Simulation summary

Compound; Space group; Case; Functional; Result
ordered Ba0.5Ca0.5TaO3; P4/mmm; -; GGA-PBEsol; density of states N(E) averaged over approximately EF ± 0.4 eV 0.251 states/eV per atom
WSTe; -; S_W^{×} defect (6-fold site) in a sheet, 36-atom cell; r2SCAN-L; EA 4.2 eV
Ta2CN (11-20); P-6m2; 6.0 Å film; BEEF-vdW; calculated E_gap 0.0 eV
Ta5W2 (0001); R-3m; 6.5 Å film; GGA-PBEsol; workfunction 3.7 eV
Ga2In2P3As; Cmm2; -; HSE06 hybrid DFT; calculated E_gap 1.5 eV
Co2NiAl3 (11-20); P3m1; 4.0 Å film; r2SCAN meta-GGA; surface energy per unit area 1.8 J/m2
MnFe2Ni3 (010); Amm2; 3.4 Å film; r2SCAN meta-GGA; net magnetization 2.1 μ_B/atom
Ti2NbSb; -; (110) film, about 10 Å thick (on the ordered crystal's own axes), with As for the outermost Sb; HSEsol; calculated E_gap 0.0 eV
TaRhP (001); Pnma; 14.3 Å film; GGA-PBEsol; density of states N(E) averaged over approximately EF ± 0.2 eV 0.715 states/eV per atom
HfSnPtSe6; R3; sheet, 3 layers; HSE06+D3(BJ); "calculated minimum direct band gap 1.844 eV; hole effective mass (harmonic mean over directions) 0.383 m_0"
HgTlCl; P4/nmm; -; GGA-PBEsol; lowest ω_opt(Γ) (< 0 if imaginary) 17.66 cm^-1
CrAlSe3; Cmc21; Cr_i^{×} defect, 30-atom cell, from the pure elements; rVV10; formation energy 1.6 eV